Calculated properties

Compound	Symmetry	Method	Result	lab value
monoclinic LiLa2RuO6	P2_1/c, #14	DFT-r2SCAN	theoretical density 6.52 g cm⁻³; decomposition energy (negative if stable) -50 meV per atom; energy of cohesion 5.98 eV atom⁻¹	-
cubic strontium nitride (Sr3N2)	Ia-3, #206	r2SCAN+rVV10	theoretical density 4.25 g cm⁻³; decomposition energy (negative if stable) 14 meV per atom; energy of cohesion 3.80 eV atom⁻¹	-
olivine magnesium orthogermanate	-	r2SCAN+U	theoretical density 4.04 g cm⁻³; decomposition energy (negative if stable) 18 meV per atom	density = 4.04 g/cm³ (olivine)
monoclinic Sc5O7	C2/m, #12	DFT-r2SCAN	theoretical density 4.27 g cm⁻³; decomposition energy (negative if stable) 57 meV per atom; energy of cohesion 7.03 eV atom⁻¹; density of states at the Fermi energy 0.12 per eV per atom	-
tetragonal Gd2Cu2Sn	P4/mbm, #127	DFT-r2SCAN	theoretical density 8.67 g cm⁻³; decomposition energy (negative if stable) 63 meV per atom; energy of cohesion 4.28 eV atom⁻¹; density of states at the Fermi energy 0.42 per eV per atom	-
cubic Mg2Ge3O8	P4_332, #212	r2SCAN+rVV10	theoretical density 4.70 g cm⁻³; decomposition energy (negative if stable) 53 meV per atom; energy of cohesion 5.21 eV atom⁻¹	-
LuTiO3 perovskite	-	r2SCAN+U	theoretical density 7.97 g cm⁻³; decomposition energy (negative if stable) -10 meV per atom	-
Zr6ON2	Pnnm	DFT-r2SCAN	theoretical density 6.77 g cm⁻³; decomposition energy (negative if stable) 35 meV per atom; energy of cohesion 6.72 eV atom⁻¹; density of states at the Fermi energy 0.70 per eV per atom	-
trigonal ZrGe2O6	P-31m, #162	DFT-r2SCAN	theoretical density 5.85 g cm⁻³; decomposition energy (negative if stable) 32 meV per atom; energy of cohesion 5.80 eV atom⁻¹	-
tetragonal Pr4SiSe3	I4/mmm, #139	r2SCAN+rVV10	theoretical density 6.27 g cm⁻³; decomposition energy (negative if stable) -5 meV per atom; density of states at the Fermi energy 0.35 per eV per atom	-
hexagonal MgAuGa	P-62m, #189	r2SCAN+rVV10	theoretical density 9.23 g cm⁻³; decomposition energy (negative if stable) -35 meV per atom; energy of cohesion 3.32 eV atom⁻¹; density of states at the Fermi energy 0.26 per eV per atom	-
Bi5Cu4S10	C2/m	DFT-PBEsol	theoretical density 6.73 g cm⁻³; density of states at the Fermi energy 0.36 per eV per atom	density = 6.39 g/cm³ (single crystal, X-ray density, X-ray diffraction)
TbPdSb2	P4/nmm	DFT-r2SCAN	theoretical density 8.99 g cm⁻³; decomposition energy (negative if stable) 65 meV per atom; density of states at the Fermi energy 0.55 per eV per atom	-
Pb2GeO4	P42/mbc	DFT-r2SCAN	theoretical density 8.40 g cm⁻³; decomposition energy (negative if stable) 43 meV per atom; energy of cohesion 4.48 eV atom⁻¹	-
CdAs2	I4122	r2SCAN+D4	theoretical density 5.81 g cm⁻³; decomposition energy (negative if stable) -26 meV per atom	density = 5.64 g/cm³ (tetragonal)
monoclinic Li3Ni4TiO8	C2/m, #12	DFT-r2SCAN	theoretical density 5.12 g cm⁻³; decomposition energy (negative if stable) 23 meV per atom; energy of cohesion 5.05 eV atom⁻¹; density of states at the Fermi energy 0.22 per eV per atom	-